According to rSCAN, HfTi3Si3Ge (Pm) (+3.6% biaxial strain in the (010) plane) has a density of states within about 0.2 eV of the Fermi level of 0.321 states/eV per atom, an energy relative to the unstrained cell of 31.52 meV/atom and a mean in-plane stress, positive in tension of 8.616 GPa.
As measured, unstrained TiO2 (rutile, P42/mnm) has a static permittivity of 104 (ceramic, microwave frequency). According to DFT-PBEsol, rutile TiO2 (P42/mnm) (-3% biaxial strain in the (001) plane, other dimensions held) has a static dielectric constant of 114.0.
According to DFT (r2SCAN), NaHTeO4 (P21/c) (remark: doubtful) has a hole mass (harmonic mean over directions) of 4.832 m_e.
At the DFT-PBE level, orthorhombic Ta2Nb3C2N3 (Amm2, orthorhombic) shows a calculated band gap of 0.00 eV.